{"compound": "perovskite SrTiO3 with 1 Al and 1 Nb both substituting for Ti per 8 formula units", "system": "cell relaxed to zero stress, most favorable configuration found, in space group Pm", "method": "PBEsol", "remark": "not checked against measurements", "lowest zone-center optical phonon (40-atom cell, no LO-TO splitting) [cm-1]": 53, "highest zone-center optical phonon (40-atom cell, no LO-TO splitting) [cm-1]": 836}